Computed values

PBEsol gives orthorhombic HfPdPtAu [No. 22] a DOS within ~0.4 eV of EF of 0.289 states/eV per atom, a highest zone-center phonon frequency of the computed cell of 185.2 cm^-1 and a ΔE_mix vs. I4/mmm HfPd₂Au and I4/mmm HfPt₂Au of -8.278 meV per atom.

LDA gives orthorhombic Sr₂IrPtCN [No. 22] a DOS within ~0.4 eV of EF of 0.323 states/eV per atom.

r²SCAN predicts that monoclinic TaPt₅ [No. 10] has a DOS within ~0.4 eV of EF of 0.681 states/eV per atom and a highest zone-center phonon frequency of the computed cell of 187.5 cm^-1.

SCAN predicts that antiperovskite La₃AlC has a DOS within ~0.4 eV of EF of 0.692 states/eV per atom.

PBEsol gives cubic Cu₃NiAl₈ [No. 221] (using the NiPt₃Al₈ cell parameters) (remark: doubtful) a DOS within ~0.4 eV of EF of 0.306 states/eV per atom.

LAK predicts that orthorhombic Sn₅GeC₄ [No. 44] has a DOS within ~0.4 eV of EF of 0.079 states/eV per atom.

AM05 gives triclinic Ti₈Al₂BiSb [No. 2] a DOS within ~0.4 eV of EF of 0.934 states/eV per atom.

rVV10 gives monoclinic W₂OF₈ [No. 12] (+3.6% (001) biaxial strain, out-of-plane dimension fixed) a DOS within ~0.4 eV of EF of 0.491 states/eV per atom, an energy difference ΔE with respect to the unstrained lattice of 2.898 meV per atom and an avg. in-plane stress (+ = tension) of 0.711 GPa.

HSEsol gives trigonal Mo₂Al [No. 164] a DOS within ~0.4 eV of EF of 0.367 states/eV per atom and a highest zone-center phonon frequency of the computed cell of 379.1 cm^-1.

r²SCAN predicts that WAsO4 [Amm2] has a DOS within ~0.4 eV of EF of 0.380 states/eV per atom and a highest zone-center phonon frequency of the computed cell of 966.2 cm^-1.

PBEsol+SOC gives PtCuNi2 [P4/mmm] a DOS within ~0.4 eV of EF of 1.401 states/eV per atom, a maximum spin magnetic moment on a single atom of 0.460 Bohr magnetons and a maximum absolute m_orb over all atomic sites of 0.060 Bohr magnetons.

HSEsol+SOC gives monoclinic La₃P₂Se [No. 12] a DOS within ~0.4 eV of EF of 0.264 states/eV per atom.

optB86b-vdW predicts that Ta4NiIr7 [C2/m] (+2% biaxial strain in the (001) plane, other dimensions held) has a DOS within ~0.4 eV of EF of 0.617 states/eV per atom.

HSE06 predicts that ZrTaB4 [P6/mmm] (2 + 2 superlattice) has a DOS within ~0.4 eV of EF of 0.166 states/eV per atom.

optB88-vdW gives monoclinic Sn₃Se₄Te₂ [No. 12] a DOS within ~0.4 eV of EF of 0.406 states/eV per atom.

PBEsol gives monoclinic La₂Y₂PSbBi₂ [No. 10] a DOS within ~0.4 eV of EF of 0.235 states/eV per atom.